HSE06 ΔSCF on r²SCAN geometries run on InGaZnO4 with an amorphous structure, metal with a share of the trapped electrons at an O vacancy holding one H (charge -1; with two electrons trapped on metals) (remark: not checked against measurements; a learned potential made the glass; without the cell's charged background, about 0.2 eV higher per unit of positive charge; some sites may ionize in a larger cell; some sites aren't minima in HSE06; some sites include a lasting rearrangement of the glass; most sites are probably less stable than at charge +1) finished: core-level In 3d binding-energy shift (relative to its element's mean in the defect-free film, mean over the 11 sites where it's bonded to 3 O) = -0.25 eV, core-level In 3d binding-energy shift (relative to its element's mean in the defect-free film, mean over the 16 sites where it's bonded to 4 O) = -0.59 eV, core-level In 3d binding-energy shift (relative to its element's mean in the defect-free film, mean over the 5 sites where it's bonded to 5 O) = -0.50 eV